Computed values

PBE+U gives Cr3MnO8Zn2 (C2/m) a volume of 10.9 Å^3/atom.

PET-OMat-S (machine-learned potential) gives Ag2AlAsPt2 (P4mm) (-0.5% (100) biaxial strain) a volume of 17.7 Å^3/atom.

DFT-r2SCAN gives C5Ta4Zr (R-3m) (+2.4% uniaxial strain parallel to [0001]) an average transverse strain of -0.612 %.

DFT-PBEsol predicts that ordered Sn0.5GeSi1.5N4 (Pm) has a volume of 11.9 Å^3/atom.

DFT-PBEsol predicts that ordered Cd0.25Mg0.5Zn0.25S0.75Se0.25 (Cm) (-1.2% (001) biaxial strain) has a hole eff. mass (directional harmonic avg.) of 0.476 m_e, a strain energy Es of 1.310 meV/atom and an average in-plane stress (tensile positive) of -0.707 GPa.

DFT-PBEsol predicts that ordered Sn0.5Si0.5O2 (Cmmm) (+0.5% (010) biaxial strain) has a distance from oxygen to the furthest atom in its first coordination sphere of 2.275 Å and a strain perpendicular to the (010) plane of -0.113 %.

PBE+SOC gives ordered TaAs0.5P0.5 (Imm2) a DOS near EF (about ±0.2 eV) of 0.122 states/eV per atom.

PBE+D3(BJ) gives Se (P3121) (+2.4% (0001) biaxial strain) a strain energy Es of 1.516 meV/atom and an average in-plane stress (tensile positive) of 0.674 GPa.

rev-vdW-DF2 gives BP (P-6m2) (+2% biaxial strain in the (0001) plane) (remark: doubtful) a hole eff. mass (directional harmonic avg.) of 0.369 m_e and a strain energy Es of 19.26 meV/atom.

DFT-PBEsol predicts that In4As3Sb (Pmm2) has a total energy with respect to the I-42m-ordered phase of 0.854 meV/atom.

DFT-PBEsol predicts that N2NbPTa2 (Pm) has a formation enthalpy of -0.98 eV per atom.

DFT-PBE predicts that Sn7C3Ge4 (R3m) has a DOS near EF (about ±0.4 eV) of 0.143 states/eV per atom.

DFT-PBE gives FeNiSi4 (R-3m) a calculated energy band gap of 0.00 eV.

DFT (LDA) gives AuCl4In (R-3m) (remark: doubtful) a DOS near EF (about ±0.4 eV) of 0.934 states/eV per atom.

TPSS predicts that CoHfSi2V (I-4m2) has a density of states at the Fermi energy of 0.564 states/eV per atom, a spin polarization near EF of -13.24 % and a largest local spin magnetic moment μ_spin of 0.866 Bohr magnetons.

PBE+D3(BJ) predicts that ordered In0.5Ga0.5Se0.5Te0.5 (P-3m1) (under biaxial strain of +2% in the (0001) plane, other dimensions fixed) (remark: without LO-TO splitting) has a highest optical phonon frequency at Γ of 238 cm^-1.

r2SCAN0 predicts that ordered YSc0.5In0.5N2 (C2/m) (+1.2% uniaxial strain parallel to [001]) has a calculated lowest direct band-gap energy E_dir of 3.474 eV.

revPBE predicts that N8Sc7Y (P2/m) (-4.5% (001) biaxial strain) has a volume of 11.2 Å^3/atom.

DFT-PBEsol gives As5GaIn5N (Cm) a formation enthalpy of -0.09 eV per atom.

DFT (LDA) predicts that ScGd (Pm-3m) (on the lattice of AgGd) has a ⟨dNN⟩ of 3.091 Å and an average distance from the Sc site to its 8 nearest neighbors of 3.091 Å.

PBE0@PBE predicts that AlBiO4 (I-4) has a calculated lowest direct band-gap energy E_dir of 4.292 eV.

r2SCAN+rVV10 gives MoS4Zr (Cm) (lattice fixed to that of TiMoS4) a DOS near EF (about ±0.2 eV) of 0.436 states/eV per atom.

GFN1-xTB (tight binding) gives ordered Zr0.125Ti0.875N (C2/m) (-1% (001) biaxial strain) a volume of 9.1 Å^3/atom.

PBE+U gives B2C2Eu (P42/mmc) a magnetic moment of 1.38 μ_B/atom.